DFT results

PBEsol run on Co diffusion along the Σ11 (113)[1-10] symmetric tilt grain boundary in fcc Cu (remark: the same calculation in r2SCAN missed its lab check) finished: activation energy Q for diffusion parallel to [1-10], incl. any defect formation = 1.64 eV, activation energy Q for diffusion parallel to [33-2], incl. any defect formation = 2.02 eV, minimum activation energy over directions, referenced to bulk diffusion = -0.72 eV, effective boundary activation energy with segregation, Qgb + E_seg, minus the bulk activation energy (lowest-Q direction) = -0.70 eV
r2SCAN run on O diffusion along the Cu(111)/Si-terminated 3C-SiC(111) coincidence interface, 13:9 surface unit cells, twist angle 13.9°, in-plane strain in SiC of -1.4% and -1.4% (remark: this method missed its lab check; an idealized interface) finished: activation energy Q for diffusion parallel to [-101], incl. any defect formation = 2.01 eV, activation energy Q for diffusion parallel to [1-21], incl. any defect formation = 2.01 eV, minimum activation energy over directions, referenced to bulk diffusion = 1.42 eV, effective boundary activation energy with segregation, Qgb + E_seg, minus the bulk activation energy (lowest-Q direction) = -1.25 eV